DFT results

## NaBi$_{2}$FeO$_{6}$ [R3]
r²SCAN+U results
maximum local magnetic moment: 3.97 μ_B
J$_{s}$: 0.00 T
energetic preference for ferromagnetism over the lowest-lying alternative ordering: -3 meV per magnetic atom

## Cu2HgSnSeS3 [#8]
HSE06+D3 results
theoretical energy gap: 0.78 eV

## Cs$_{2}$Zn$_{3}$F$_{8}$ [C2/m]
DFT (r2SCAN) results
enthalpy of formation: -2.71 eV atom⁻¹

## MgAl2SiN4 [Pmn21], temperature: 300
Boltzmann equation in PET-MAD, on a structure that the potential relaxed and DFT didn't results
average lattice thermal conductivity at 300 K from the Boltzmann transport equation with a machine-learned potential: 91.80 W/m-K
κ$_{L}$ along the highest-κ$_{L}$ direction (BTE, MLIP, 300 K): 94.09 W/m-K
lowest directional lattice thermal conductivity at 300 K from the Boltzmann transport equation with a machine-learning interatomic potential: 89.40 W/m-K
max-to-min anisotropy ratio of the phonon thermal conductivity at 300 K from BTE calculations with a machine-learned force field: 1.05
Tr(κ$_{L}$)/3 of the isotope-pure crystal at 300 K from the phonon Boltzmann equation with an ML interatomic potential: 95.52 W/m-K
MLIP-BTE average phonon linewidth normalized by frequency at 300 K: 0.31 %